First-principles data

Q: What does one-shot HSE06 on r2SCAN+rVV10 orbitals and geometries give for a slab model of the monoclinic Hf0.5Zr0.5O2 (-111) surface (P21/c, free-standing, 5 cation layers) (Hf/Zr in alternate layers, double-sided adsorption, 1 NH3 per side, cell area 44 Å²) (remark: not checked against measurements; sensitive to the arrangement of H; the k-mesh can miss a band edge)?
A: The ionisation energy (mean of both faces) is 6.21 eV, the electron affinity (mean of both faces) is 0.85 eV and the theoretical band gap (counting any surface states) is 5.36 eV.